* reaction Ru(C6H6)(tmm)* → Ru(tmm)* + C6H6* on Ru(0001) precovered with 3.1 tmm per nm², 1.59 nm² cell, tmm: trimethylenemethane: harmonic transition-state theory on r2SCAN+rVV10//rev-vdW-DF2 (remark: the same calculation in rev-vdW-DF2 missed its lab check on clean surfaces' barriers; no saddle, and the path may rise further; may be too fast, as any rise to the separated fragments isn't counted) log10 of the forward rate constant in s⁻¹ (200 °C) -36.0, log10 of the forward rate constant in s⁻¹ (300 °C) -27.7, log10 of the forward rate constant in s⁻¹ (400 °C) -22.0, log10 of the reaction probability per collision from the gas (300 °C, if the layer doesn't block it) -39.5
* GaN with dual cation substitution by Mg (16.7%) and Ge (16.7%) in the layered-hexagonal (h-BN-type) phase, layers held planar, stress-free, one quasi-random Ga32Mg8Ge8N48 cell: LDA (remark: not checked against measurements) lattice constant a 3.323 Å, lattice constant c 4.536 Å
* adsorbate-free Au(111), band of the symmetric Si-C stretch of CH3 bonded to Si (one mode per cell) at the reacting site after the step SiMe3(NMe2) → SiMe3* + NMe2*, 1.2 nm² cell: r2SCAN+rVV10 (remark: the real surface's full reconstruction is left out; the product may have lower forms) mean length of the stretching bonds 1.874 Å, Cartesian force constant between the bond's two atoms (along the bond) 13.9 eV/Å²
* baddeleyite (zirconium(IV) oxide), substitutional lanthanum on the zirconium site next to substitutional tantalum on the zirconium site (LaZr–TaZr), charge +1, spin 1/2, about C1 symmetry, nucleus: O with 1 O at 2.09 Å, 1 Ta at 2.12 Å and 3 Zr at 2.22 to 2.71 Å, with the most spin: r2SCAN on HSE06 geometries (remark: a lower, rearranged state exists; in a test radical the isotropic part was over 25% off the all-electron value) isotropic ¹⁷O hyperfine coupling a -93.9 MHz, axial ¹⁷O hyperfine coupling b (A∥ = a + 2b) -85.4 MHz
* HfO2(-111) (monoclinic, clean surface), surface Hf atom (bonded to H and 6 O; 0.9 Å below the adsorbate-free surface's top heavy atom; one of 2 alike) beside intact adsorbed SiH4, coverage 0.76 per nm²: PBEsol ΔSCF on r2SCAN+rVV10 geometries (remark: its lab check passed, but had no case like this; at best metastable, as a reacted form is lower; less sure for a transition metal in a compound) core-level Hf 4f7/2 binding-energy shift (relative to the substrate's own line) -0.11 eV
* fluorite ceric oxide, substitutional rhenium on the cerium site (ReCe), in the growth that favours it most, with chemical potentials relative to the elements of 0 eV for Re and -6.24 eV for Ce: r2SCAN with HSE06 band edges (remark: not checked against measurements) formation energy with Fermi level at valence band top (charge +3) -5.75 eV, formation energy with Fermi level at valence band top (charge +2) -3.63 eV, formation energy with Fermi level at valence band top (charge +1) -1.23 eV, formation energy with Fermi level in mid gap -0.31 eV
* the aqueous reaction H2O + Zr(OH)(OSiH3)3 → SiH3(OH) + Zr(OH)2(OSiH3)2, undissociated molecules at 1 mol/L in pure water, no explicit solvent: DLPNO-CCSD(T)/CBS//B3LYP-D4 plus ωB97M-V/SMD solvation (remark: checked against only a few measurements) Gibbs energy of reaction at 25 °C 22.2 kJ/mol
* beta-trisilicon tetranitride, substitutional carbon on the silicon site next to substitutional hafnium on the silicon site (CSi–HfSi), charge -3, spin 1/2, about C1 symmetry, nucleus: Si with 4 N at 1.70 to 1.74 Å, 2.6 Å from the atom with the most spin: r2SCAN on HSE06 geometries (remark: the isotropic part lacks core polarization) isotropic ²⁹Si hyperfine coupling a -96.0 MHz, axial ²⁹Si hyperfine coupling b (A∥ = a + 2b) -3.88 MHz
* uncoated wurtzite-phase ZnO (10-10), ordered monolayer of the phosphonic acid C10H6F17O3P (R-PO(OH)2 → RPO3H* + H*, R = 1H,1H,2H,2H-perfluorodecyl, H* on a surface anion), 2.98 molecules per nm², 1 per cell: rev-vdW-DF2 (remark: this kind of calculation missed its lab check) monolayer thickness (from the uncoated surface's top atom to the molecules', not counting H) 14.2 Å
* hydroxylated anatase TiO2(001), with 4.7 terminal OH per nm², surface O atom (bonded to 2 Ti, and to O of the adsorbate; 2.0 Å below the adsorbate-free surface's top heavy atom) beside adsorbed atomic O, coverage 0.78 per nm²: r2SCAN ΔSCF on r2SCAN+rVV10 geometries (remark: the real surface's full reconstruction is left out; a bond of the surface opens) initial-state part of the O 1s shift (relative to the substrate's own line) 1.74 eV
* a-InGaZnO (In:Ga:Zn = 1:1:4), O vacancy (charge +1): r²SCAN (remark: not checked against measurements; a learned potential made the glass; such forms are almost never the stable ones; some sites may ionize in a larger cell) standard deviation of the whole ESR pattern from In, Ga and H hyperfine splittings (mean over 22 sites) 71.5 mT, standard deviation of the whole ESR pattern from In, Ga and H hyperfine splittings (lowest of 22 sites) 3.4 mT, standard deviation of the whole ESR pattern from In, Ga and H hyperfine splittings (highest of 22 sites) 402.8 mT, scatter (1σ) of the standard deviation of the whole ESR pattern from In, Ga and H hyperfine splittings (over 22 sites) 91.0 mT
* tantalum heminitride [P-3m1, No. 164], isolated [10-10] nanowire with a diameter of 0.62 nm, made, 12 atoms per repeat, as Ta8N4, 300 K, current along the wire: RPBE on rescaled r2SCAN geometries (remark: not checked against measurements; very sensitive to the Fermi level) ballistic conductance 1.96 G₀, ballistic conductance per cross-sectional area 0.496 ×10¹⁵ S/m², ratio to the bulk's ballistic conductance per area 0.727, ratio to the bulk's conductivity (at the same constant relaxation time) 0.353, share of the ballistic conductance in the majority spin channel 54 %
* SiH3I(a) → SiH3(a) + I(a) on CoSi2(110)-Co/Si: harmonic transition-state theory on RPBE//rev-vdW-DF2 (remark: it probably has a faster way to split) log10 of the forward rate constant in s⁻¹ (200 °C) 11.5, log10 of the forward rate constant in s⁻¹ (300 °C) 11.6, log10 of the forward rate constant in s⁻¹ (400 °C) 11.7, log10 of the backward rate constant in s⁻¹ (300 °C, per site at unit coverages) 8.0, log10 of the reaction probability per collision from the gas (300 °C) -0.6
* hydroxylated α-cristobalite SiO2(101) (single silanols, 4.9 OH/nm²), band of the bend of OH bonded to Hf (mixed with the torsion of OH bonded to Si; one mode per cell) at the reacting site after the step Hf-O-H* + HfCl4 → Hf-O-HfCl3* + HCl (earlier: HfCl4 binds at O-H and loses Cl as HCl, then H2O replaces the grafted group's Cl with OH, releasing HCl (three times)), 1.6 nm² cell: r2SCAN+rVV10 (remark: not checked against measurements; the product may have lower forms) infrared intensity (per cell, field normal to the surface) 11 km/mol
* the aqueous half-reaction [TiOCl4]²⁻ + H2O + H⁺ + e⁻ ⇌ [TiCl4(OH)(H2O)]²⁻: ωB97M-V/SMD//B3LYP-D4 with no outer waters (remark: this method missed its lab check; the method's mean absolute error on like measurements is 0.49 V) standard reduction potential vs SHE 0.01 V
* RP-type layered perovskite Sr4Zr3O10, (001) film at 0% biaxial strain, space group P21/c: HSE06 on r2SCAN+rVV10 geometries (remark: not checked against measurements; the Ruddlesden-Popper cell can't hold tilts that may lower it) calculated band gap 5.36 eV